When a Pca2_1 ZrO2 (101) slab in vacuum (8 cation layers) (polar along c, each face with 3 NH in place of 3 O per 37 Å² surface cell, polarity labels refer to the as-cut slab) is calculated with r2SCAN+rVV10 (remark: not checked against measurements; the film left that phase as it relaxed, and what it became depends on the search), the average M–(μ_3-NH) bond length at the P+ surface is 2.26 angstrom, the Bader charge averaged over NH species bonded to 3 cations at the surface with positive bound charge is -1.21 e, the average M–(μ_2-NH2) bond length at the P+ surface is 2.43 angstrom, the Bader charge averaged over NH2 species bonded to 2 cations at the surface with positive bound charge is -0.69 e, the mean cation–O bond length for 3-coordinate O on the positively polarized surface is 2.13 angstrom and the mean Bader charge of 3-coordinate oxygen at the positively polarised face is -1.33 e.